Crystal & System & Functional & Remark & Average interatomic distance in the bonds that stretch [Å] & Interatomic force constant along the bond axis, from the Cartesian Hessian [eV/Å²] & Weight of the assigned motion in the band [%] \\
\hline
(101) surface of α-cristobalite SiO2 with 4.9 Q³ silanols/nm² & band of the symmetric N-C stretch of CH3 bonded to N (2 modes per cell) at the reacting site after the step O-H* + HfCp(NMe2)3 → O-Hf(C5H5)(NMe2)2* + HNMe2, in-plane cell area of 1.6 nm² & r2SCAN+rVV10 & the product may have lower forms & 1.458 & 19.3 & 76 \\